At the r²SCAN level, a Chevrel-type CdMo6Se8(10-11) slab shows a hydrogen adsorption energy calculated with the r²SCAN functional of 0.18 eV, an OH adsorption energy (r2SCAN) of 0.117 eV and a r2SCAN adsorption energy of H relative to that of OH of 0.06 eV.